DFT results

BaSrBiScO$_{6}$ [I$\bar{4}$, tetragonal] / HSE06 / calculated bandgap: 3.52 eV
NdTe$_{3}$ (neodymium tritelluride) [P2$_{1}$/m, monoclinic], (001)-oriented surface / r²SCAN+D4 / surface energy σ: 0.17 J/m2
CaSnTe2 [P4/mmm], (001) surface, another cut / r²SCAN+rVV10 / surface energy σ: 0.49 J/m2
Ca$_{2}$FeGaO$_{6}$ [P2$_{1}$/c, monoclinic] / r²SCAN+rVV10 / volume: 10.4 Å3/atom
Cs$_{12}$HfSiTe$_{2}$F$_{16}$ [Cmmm, orthorhombic] / r²SCAN+rVV10 / net magnetization: 0.00 μ_B/atom
CoSe (cobalt(II) selenide) [R3m, rhombohedral] / r2SCAN / E$_{f}$: -0.17 eV atom⁻¹; vs expt.: CoSe (P63/mmc): formation enthalpy -14.6 kcal/mol (298 K)
K$_{2}$TlGaTe$_{4}$ [I$\bar{4}$2m, tetragonal] / the study of doping limits (r²SCAN+rVV10, against HSE06's band edges) / E$_{C}$ − E$_{F}$ at the n-type doping limit: -0.53 eV
CoIr$_{2}$Te$_{3}$I$_{3}$ [P4$_{2}$/mmc, tetragonal], spin polarization neglected / r2SCAN / theoretical density: 7.86 g/cm^3 / atomization energy per atom: 3.46 eV atom⁻¹ / D(E$_{F}$): 0.171 per eV per atom